DFT results

Calculations on Pm-3m SrTiO3(110) on Cmcm TlI(001) with r2SCAN+rVV10 yield a work of separation of 0.545 J/m², a shortest distance across of 2.45 Å and an interface dipole of 0.0307 eV.
Calculations on cubic GaN(110) with an orthorhombic P(010) overlayer with r2SCAN+rVV10 yield a work of separation of 0.961 J/m², a shortest distance across of 1.81 Å and an interface dipole of 1.32 eV.